According to HSE06-D3(BJ)//r2SCAN+rVV10 with a ωB97M-V cluster correction, the etch step (*O)2SiF2 + HF(g) + MeOH(g) → (*O)SiF3 + *OH + CH3OH(g) (HF breaking the Si-O back bond, with MeOH as the proton's relay; once the site has reacted with 1 HF) on OH-functionalized amorphous SiO2 at 4.1 OH/nm² (Si site with initial bond lengths Si-F 1.57, 1.58 Å and Si-O 1.60, 1.61 Å, breaking the 1.61 Å bond, 1.45 nm² cell) (remark: r2SCAN+rVV10 missed its lab check on barriers; a higher saddle may lie on the way; one patch of a glass that a learned potential made; one site of one small amorphous model; the surface is metastable, as it has a lower form) has an E(TS) − E(adsorbed reactants) of 0.55 eV, a transition state energy ETS referenced to the free reactants of -0.95 eV, a reverse barrier from an intermediate of 0.23 eV and an overall Ea (max. rise from any state to a later one, incl. desorption) of 0.91 eV.
At the HSE06-D3(BJ)//r2SCAN+rVV10 level, the etch step (*Si)3SiH + H2O(g) + NH3(g) → (*Si)3Si(OH) + H2(g) + NH3(g) (H2O replacing H, with NH3 as the proton's relay) on Si(111) capped by a monolayer of H, one on each topmost Si (1.15 nm² surface cell) (remark: r2SCAN+rVV10 missed its lab check on barriers; a higher saddle may lie on the way; the saddle covers only part of the step) shows a forward activation barrier starting from the adsorbed reactant of 0.85 eV, an apparent activation barrier relative to the separated reactants of 0.32 eV and a reverse reaction barrier with the products still adsorbed of 1.05 eV.